Calculations on GaMnV4 (P4/mmm, no. 123) with DFT (r2SCAN) yield a field gradient Vzz (Mn) of -3.19 ×10²¹ V/m², a field gradient's asymmetry (Mn) of 0.00, a quadrupole coupling size (Mn) of 25.5 MHz, a highest NQR line (Mn) of 7.64 MHz, a field gradient Vzz (Ga) of -4.70 ×10²¹ V/m² and a field gradient's asymmetry (Ga) of 0.00.

Calculations on Al2Ni3Pt4 (C2/m, no. 12) with DFT (r2SCAN) yield a states at the Fermi level per eV per atom of its element (Ni 3d) of 1.09, a states at the Fermi level per eV per atom of its element (Pt 5d) of 0.45 and a states at the Fermi level per eV per atom of its element (Al 3p) of 0.19.

With hybrid DFT (HSE06), we obtain for C6Cl2N4S2 (P21/c, no. 14) a calculated band gap of 1.66 eV.

Calculations on AsFMnSr (P4/nmm, no. 129) with DFT (r2SCAN) yield a largest spin moment within a sphere of 3.93 μB.

With DFT (r2SCAN), we obtain for SrMgPt2Al2 (P-3m1) an electrons per atom (filled shells, Pt 5d) of 9.2, a band centre from the Fermi level (filled shells, Pt 5d) of -3.66 eV, an electrons per atom (filled shells, Al 3p) of 2.5 and a band centre from the Fermi level (filled shells, Al 3p) of -3.16 eV.

With DFT (r2SCAN), we obtain for Pt6Ag5 (C2/m) a mean Bader basin volume (Pt) of 17.0 Å³ and a mean Bader basin volume (Ag) of 14.8 Å³.

With r2SCAN+rVV10, we obtain for C8H20N6O4S2 (P-1) a gap slope with pressure of -40.9 meV/GPa, a calculated gap slope with log volume of 0.68 eV, a calculated least direct gap slope with log volume of 0.93 eV and a hydrostatic bulk modulus of 16.7 GPa.

With r2SCAN+rVV10, we obtain for C7H7BN2O (P21/c, no. 14) a quadrupole coupling size (O) of 6.27 MHz and a highest NQR line (O) of 1.83 MHz.

Calculations on CaGa2PdPt (I-4m2, no. 119) with DFT (r2SCAN) yield an interband ε2 (0.5 eV) of 90, an interband ε2 (0.75 eV) of 65, an interband ε2 (1 eV) of 38, an interband ε2 (1.25 eV) of 28, an interband ε2 (1.5 eV) of 21 and an interband ε2 (2 eV) of 12.

Calculations on BaRuTaO6 (P312) with DFT (r2SCAN) yield an electron density of states mass of 6.0 m_e, an effective density of conduction states at 300 K of 3.7e+20 per cm³, a distance to the next conduction band of its spin of 0.05 eV, a hole mass of 8.6 m_e, a hole density of states mass of 12 m_e and an effective density of valence states at 300 K of 1e+21 per cm³.

Calculations on As2GaO7Rb (P-1, no. 2) with DFT (r2SCAN) yield a hole mass (at 20° from [011]) of 5.8 m_e, a hole mass (at 21° from b) of 6.1 m_e and a hole mass (at 16° from a) of 20 m_e.

Calculations on Bi3Sb2 (Cm, no. 8) with r2SCAN+rVV10 yield an electrons per atom (filled shells, Sb 5p) of 3.3 and a band centre from the Fermi level (filled shells, Sb 5p) of -2.74 eV.

With hybrid DFT (HSE06), we obtain for KLi2RbSe2 (P4mm, no. 99) a calculated least direct gap of 3.49 eV, a calculated band gap with spin-orbit coupling of 3.31 eV and a calculated least direct gap with spin-orbit coupling of 3.36 eV.

With r2SCAN shifted to the HSE06 gap, we obtain for Au3Na2P2Rb (R-3m, no. 166) a refractive index at long wavelengths of 3.33, an electronic permittivity of 11.1, a refractive index at 589 nm of 3.44, a birefringence at long wavelengths of 0.767, a birefringence at 589 nm of 0.418 and an onset of direct absorption at 1 per μm of 1.10 eV.

With DFT (r2SCAN), we obtain for Pt2Sc2Zn3 (C2/m, no. 12) a permittivity at 633 nm (ε1) of -5.5 and a permittivity at 633 nm (ε2) of 15.

Calculations on HfCrSi (P-62m) with DFT (r2SCAN) yield a states at the Fermi level of 0.33 per eV per atom.

With DFT (r2SCAN), we obtain for AlBa3 (Pnma, no. 62) a resistivity times mean free path along worst axis of 230 ×10⁻¹⁶ Ω m² and a spin polarisation of current of -89 %.

Calculations on IrNi15Zn4 (P4/mmm, no. 123) with DFT (r2SCAN) yield an electrons per atom (filled shells, Ni 3d) of 8.9, a band centre from the Fermi level (filled shells, Ni 3d) of -1.99 eV, an electrons per atom (filled shells, Ir 5d) of 8.1, a band centre from the Fermi level (filled shells, Ir 5d) of -3.70 eV, an electrons per atom (filled shells, Zn 3d) of 10 and a band centre from the Fermi level (filled shells, Zn 3d) of -7.31 eV.

With DFT (r2SCAN), we obtain for GaSnSr (P63/mmc, no. 194) (remark: metallic, and in good metals electrons carry most of the heat) an electronic thermal conductivity by Wiedemann Franz at 300 K of 10 W/(m K), a bulk over shear modulus of 1.41, a longitudinal sound speed of 3.93 km/s, a transverse sound speed of 2.37 km/s, a mean sound speed of 2.62 km/s, a Debye temperature of 256 K and a minimum lattice thermal conductivity of 0.52 W/(m K).

Calculations on CsGdNiO3 (Cmcm, no. 63) with r2SCAN+U yield a distance to the next valence band of its spin of 0.00 eV.

Calculations on La2Ru2Ga2B (C2/m) with DFT (r2SCAN) yield an elastic constant (C11) of 80.9 GPa, an elastic constant (C12) of 85.6 GPa, an elastic constant (C13) of 56.8 GPa, an elastic constant (C22) of 168 GPa, an elastic constant (C23) of 67.2 GPa and an elastic constant (C33) of 132 GPa.

Calculations on Fr2KAgF6 (Fm-3m) with hybrid DFT (HSE06) yield a calculated band gap of 3.08 eV.

Calculations on Cs2NpBr4F2 (C2/m) with r2SCAN+U yield a magnetisation of 0.11 T.

Calculations on AuSn2 (I4/mcm) with DFT (r2SCAN) yield an electrons per atom (filled shells, Au 5d) of 9.6, a band centre from the Fermi level (filled shells, Au 5d) of -5.04 eV, an electrons per atom (filled shells, Sn 5s) of 1.7, a band centre from the Fermi level (filled shells, Sn 5s) of -6.77 eV, an electrons per atom (filled shells, Sn 5p) of 2.4 and a band centre from the Fermi level (filled shells, Sn 5p) of -3.56 eV.

Calculations on AuCo2Hf5 (I4/mcm, no. 140) with DFT (r2SCAN) yield a states at Fermi level with spin-orbit coupling of 0.83 per eV per atom.

Calculations on CmHTe (P-6m2) with DFT (r2SCAN) yield an electron mass (in the ab plane) of 0.41 m_e and an electron mass (along c) of 1.1 m_e.

Calculations on GeMg2Ni3 (P63/mmc, no. 194) with DFT (r2SCAN) (remark: metallic, and in good metals electrons carry most of the heat) yield a bulk over shear modulus of 1.77, a longitudinal sound speed of 6.13 km/s, a transverse sound speed of 3.48 km/s, a mean sound speed of 3.87 km/s, a Debye temperature of 485 K and a minimum lattice thermal conductivity of 1.3 W/(m K).

With DFT (r2SCAN), we obtain for CaGe2 (P-3m1) a colour CIELAB (L*) of 75, a colour CIELAB (a*) of -1, a colour CIELAB (b*) of -5 and a colour CIELAB (C*) of 5.

Calculations on Br6InSnTl (P312, no. 149) with r2SCAN+rVV10 yield a mean Bader basin volume (Tl) of 33.1 Å³, a mean Bader basin volume (In) of 15.3 Å³, a mean Bader basin volume (Sn) of 23.9 Å³ and a mean Bader basin volume (Br) of 39.8 Å³.

With DFT (r2SCAN), we obtain for BeSO4 (I-4) a mean Bader basin volume (Be) of 1.4 Å³, a mean Bader basin volume (S) of 3.3 Å³ and a mean Bader basin volume (O) of 16.2 Å³.

Calculations on In2La6RhRu (R-3, no. 148) with DFT (r2SCAN) yield a plasma frequency of 2.27 eV, a rms Fermi velocity of 3.55 ×10⁵ m/s, a resistivity times mean free path of 35.6 ×10⁻¹⁶ Ω m², a lowest plasma frequency of 2.21 eV, a highest plasma frequency of 2.30 eV and a resistivity times mean free path along best axis of 35.0 ×10⁻¹⁶ Ω m².

Calculations on CrN3Th2 (Immm, no. 71) with DFT (r2SCAN) yield a bulk modulus of 198 GPa.